Simulation summary

[transition-state theory on HSE06-D3(BJ)//r2SCAN+rVV10] amorphous SiO2 with 4.1 OH per nm², reaction O-[C5H13O2Si]* + HfCp2Me2 → O-Hf(C5H5)2Me* + [C5H13O2Si]Me (HfCp2Me2 = bis(cyclopentadienyl)dimethylhafnium) at a full inhibitor layer of trimethoxy(propyl)silane (bound by Si(nPr)(OMe)3 + H* → SiC5H13O2* + CH4O; 2.8 per nm²), less one molecule per cell,, 1.45 nm² cell, gas at 10 Pa (remark: not checked against measurements; a higher saddle may lie on the way; from a constrained structure, not a true saddle; one patch of a glass that a learned potential made; the slab has a lower form; with estimated vibrations): log10 of the rate constant from the adsorbed state in s⁻¹ at 250 °C = -13.5